First-principles data

formula; space group; system; method; remark; result
TaSe2; -; freestanding sheet; DFT-PBEsol; -; wavenumber of the lowest-lying optical phonon at the Brillouin zone centre (negative if imaginary) 152.4 cm-1
pyrite-type ZnSe2; Pa-3; -; r2SCAN+D3(BJ); doubtful: it includes the strain energy of another functional's geometry; formation enthalpy -0.44 eV per atom